Simulation summary

(010) CuGa3In surface in P21/m, No. 11, 7.8 Å film by LDA -> density of states within about 0.2 eV of the Fermi level 0.380 states/eV per atom
(110) BaCd2 surface in Imma, No. 74, 11.0 Å film by HSE06 (remark: doubtful: it includes the strain energy of another functional's geometry) -> surface energy 0.57 J/m2
Hf3Si2 in P4/mbm by PBEsol -> density of states within about 0.4 eV of the Fermi level 0.651 states/eV per atom
Cd4SeSTe2 in I-4 by HSE06 -> volume 31.0 Å³/atom
Co8CuNiPd in Cm, No. 8 by EAM (force field) -> transverse speed of sound in a polycrystal 2.523 km/s, elastic Debye temperature 373.0 K
Ag2HgS3SnTe in Cm, No. 8 by PBEsol -> volume 25.8 Å³/atom
Ga2Al3P5 in C2, Ge substituting for Al (site 2 of 2), 1 in 9 by PET-MAD-S 1.6 (machine-learned potential) -> substitution energy 1.47 eV
(11-20) Li2N2U surface in P-3m1, No. 164, 5.2 Å film by PBEsol -> work function 3.01 eV
Ga2Pt2Rh in P-3m1, No. 164, neutral Ga on the Pt site, 45-atom cell, from the pure elements by PBEsol -> formation energy 1.32 eV
lutetium orthotantalate in P21/c, No. 14, neutral Lu vacancy, 48-atom cell, from the pure elements by r2SCAN -> formation energy 14.80 eV
WP4 in C2/c by HSE06 (remark: doubtful: it includes the strain energy of another functional's geometry) -> formation energy -0.31 eV/atom
Sc2SnTe4 in F222, No. 22 by r2SCAN -> density 5.458 g/cm³, mean distance to the nearest neighbour 2.911 Å, mean distance from Sn to its 6 nearest neighbours 3.058 Å
β-indium(II) selenide in P63/mmc, No. 194, Nb at the Se position, 1 in 16 by r2SCAN+rVV10 -> net spin moment of the cell 1 μB, largest spin moment on one atom 0.805 μB
Ag2NiZn5 in I4/mmm, No. 139 by r2SCAN -> volume 14.1 Å³/atom
AuY2Zn in P4/mmm, No. 123, neutral Au on the Zn site, 32-atom cell by LDA -> density of states within about 0.4 eV of the Fermi level 0.753 states/eV per atom
Sn3Sb2As in I4/mmm, (001) surface, 17.9 Å film by r2SCAN -> surface energy 0.28 J/m2
(11-20) Ag2BaIn4Rh surface in R-3m, No. 166, 6.9 Å film by PET-OMat-S (machine-learned potential) -> surface energy 0.57 J/m2
(010) PbCl2-type europous chloride surface, 4.4 Å film by HSE06 -> electron affinity 1.87 eV
orthorhombic platinum monosilicide in Pnma, No. 62 by SCAN+rVV10 -> density of states within about 0.4 eV of the Fermi level 0.219 states/eV per atom
PtSi3Y2 in Fmmm, No. 69, neutral Y vacancy (next to 4 Pt and 8 Si), 24-atom cell by r2SCAN -> mean outward shift of the defect site's first shell of neighbours -0.014 Å, largest shift of a host atom 0.066 Å
germanium carbide in P2/m, No. 10, neutral C vacancy (site 2 of 2), 32-atom cell, Ge-rich by SOGGA (remark: doubtful: it includes the strain energy of another functional's geometry) -> formation energy 3.35 eV
AgRh8W3 in P-1, No. 2, middle pair by r2SCAN -> density of states within about 0.4 eV of the Fermi level 0.676 states/eV per atom, interaction energy of the pair (negative for attraction) -0.104 eV
Hf5Si3 in P-31m, Sr substituting for Hf (15-fold site), 1 in 30 by vdW-DF3-opt2 -> density of states within about 0.4 eV of the Fermi level 0.507 states/eV per atom
RuRh2Pd in P4/mmm by HSE06 -> density of states within about 0.4 eV of the Fermi level 0.840 states/eV per atom
Cs3Rb2AuBi2 in R-3m by r2SCAN -> formation energy -0.55 eV/atom
Ta10Nb in C2/m, (001) surface, 7.1 Å film by PBEsol -> work function 3.89 eV
Ga2GeRh2 in P-3m1, No. 164, neutral Rh on the Ge site, 30-atom cell by r2SCAN -> mean outward shift of the defect site's first shell of neighbours 0.112 Å, largest shift of a host atom 0.203 Å
MgTi2Mo in P4/mmm by PBEsol -> bulk modulus 98 GPa
PuRh3 in Pm-3m, No. 221 by rev-vdW-DF2 -> density of states within about 0.2 eV of the Fermi level 4.249 states/eV per atom, mean Fermi velocity 1.037 10⁵ m/s
AuCrF6 in R-3, No. 148, neutral native F interstitial, 32-atom cell, from the pure elements by r2SCAN (remark: doubtful) -> formation energy 0.11 eV
(100) zirconium disulphide surface in P21/m, No. 11, 14.4 Å film by HISS -> electron affinity 4.61 eV
Ag3CuLiZn4 in Imm2, No. 44 by HSE03 -> volume 15.3 Å³/atom